DFT results

Q: What does rVV10 give for C14H10N2 (P21/c)?
A: The lowest optical phonon at the zone centre (negative if imaginary) is 53.14 cm⁻¹.

Task: estimate the GGA-PBEsol result for CsNa2As (R-3m).
Answer: lowest optical phonon at the zone centre (negative if imaginary) 29.04 cm⁻¹

Task: estimate the PET-OMat-S (machine-learned potential) result for Nb2CoSb (P21/m).
Answer: lowest optical phonon at the zone centre (negative if imaginary) 91.79 cm⁻¹

Task: estimate the PET-MAD-S 1.6 (machine-learned potential) result for BaLuTe2Cl (P4/mmm).
Answer: lowest optical phonon at the zone centre (negative if imaginary) -29.81 cm⁻¹

Q: What does r²SCAN+rVV10 give for HfWS2Se2 (Cm)?
A: The lowest optical phonon at the zone centre (negative if imaginary) is 68.81 cm⁻¹.

Task: estimate the PET-OMat-S (machine-learned potential) result for Eu4MgIn3 (R-3m).
Answer: lowest optical phonon at the zone centre (negative if imaginary) 44.55 cm⁻¹

Task: estimate the PET-MAD-S 1.6 (machine-learned potential) result for TaW2Ru (Fm-3m).
Answer: lowest optical phonon at the zone centre (negative if imaginary) 144.3 cm⁻¹

Q: What does MACE-MPA-0 (machine-learned potential) give for Ba2PtAl (R3m)?
A: The lowest optical phonon at the zone centre (negative if imaginary) is 55.37 cm⁻¹.